DFT results

orthorhombic ZnSnN2 in Pna21 | perturbation theory (r2SCAN) | electronic permittivity, as AMSET was given it: 7.6
LaHfSbO₆ in P312 | perturbation theory (r2SCAN) | electronic permittivity, as AMSET was given it: 3.8
chalcopyrite CuGaTe₂ | perturbation theory (r2SCAN) | electronic permittivity, as AMSET was given it: 11.7
SrGeSe₂ in Pmc2₁ | perturbation theory (r2SCAN) | electronic permittivity, as AMSET was given it: 9.4
CaWO4 in I41/a | perturbation theory (r2SCAN) | electronic permittivity, as AMSET was given it: 3.6
Pb2Te3 in C2/c | perturbation theory (r2SCAN) | electronic permittivity, as AMSET was given it: 19.5
Th2N2S in P-3m1 | perturbation theory (r2SCAN) | electronic permittivity, as AMSET was given it: 7.1
copper zinc gallium selenide CuZnGaSe₃ in Cm, temperature: 600, bands: hse06, carriers: electrons, doping: 19 | perturbation theory (r2SCAN) | electronic permittivity, as AMSET was given it: 8.5
RbF·H₂O in Pnma | perturbation theory (r2SCAN) | electronic permittivity, as AMSET was given it: 2.0
GeSeS in I2₁2₁2₁, temperature: 900, bands: hse06, carriers: holes, doping: 19 | perturbation theory (r2SCAN) | electronic permittivity, as AMSET was given it: 6.2
indium tin sulfide In₄SnS₈ in R3m | perturbation theory (r2SCAN) | electronic permittivity, as AMSET was given it: 6.5
hexagonal antiperovskite Ba₃BiN, temperature: 600, bands: hse06, carriers: holes, doping: 19 | perturbation theory (r2SCAN) | electronic permittivity, as AMSET was given it: 9.6
cesium sodium sulfide Cs₃NaS₂ in P2₁/m, temperature: 600, bands: hse06, carriers: electrons, doping: 19 | perturbation theory (r2SCAN) | electronic permittivity, as AMSET was given it: 3.8
InSnTe3 in R-3, temperature: 900, bands: hse06, carriers: electrons, doping: 19 | perturbation theory (r2SCAN) | electronic permittivity, as AMSET was given it: 12.8
Cd5TeSe4 in P3m1 | perturbation theory (r2SCAN) | electronic permittivity, as AMSET was given it: 6.7
strontium yttrium oxide SrY₂O₄ in Pnma | perturbation theory (r2SCAN) | electronic permittivity, as AMSET was given it: 3.9
BiSb₃Te₆ in R3m, temperature: 600, bands: hse06, carriers: electrons, doping: 19 | perturbation theory (r2SCAN) | electronic permittivity, as AMSET was given it: 33.3
barium zinc nitride Ba₂ZnN₂ in I4/mmm | perturbation theory (r2SCAN) | electronic permittivity, as AMSET was given it: 6.4
lithium gallium selenide LiGaSe₂ in Pna2₁ | perturbation theory (r2SCAN) | electronic permittivity, as AMSET was given it: 5.3
BaSe₂S in P4̄2₁m | perturbation theory (r2SCAN) | electronic permittivity, as AMSET was given it: 6.4
AuGaTeS in Cc | perturbation theory (r2SCAN) | electronic permittivity, as AMSET was given it: 8.6
Ga₂Te₂Se in Cc, temperature: 600, bands: hse06, carriers: electrons, doping: 19 | perturbation theory (r2SCAN) | electronic permittivity, as AMSET was given it: 8.2
cesium sodium telluride CsNaTe in P4/nmm | perturbation theory (r2SCAN) | electronic permittivity, as AMSET was given it: 4.0
Mg3CdSe4 in P-43m | perturbation theory (r2SCAN) | electronic permittivity, as AMSET was given it: 4.7